First-principles data

| crystal | system | theory | remark | result |
|---|---|---|---|---|
| Co interface diffusion at the Ru(0001) ∥ TiN(111) CSL interface (N termination) | 16:13 lattice match, 13.9° rotation, strains of 0.3% and 0.3% in TiN | DFT-r2SCAN | this method missed its lab check; an idealized interface | E_seg relative to the most stable bulk Ru site (negative = bound) -0.58 eV |
| F-containing (21-31) twin boundary (TB) in HCP Ru | solute concentration per unit boundary area: 1.07 nm⁻² | DFT-r2SCAN | this method missed its lab check | ΔE_seg of the lowest-energy segregation site vs. the most stable bulk Ru site (negative = favourable) -2.18 eV |
| W diffusion along the coincidence interface of Ru(0001) with Si-terminated 3C-SiC(111) | 4:3 lattice match, 30° rotation, strains of 1.4% and 1.4% in SiC | RPBE | the same calculation in r2SCAN missed its lab check; an idealized interface | E_seg relative to the most stable bulk Ru site (negative = bound) -0.27 eV |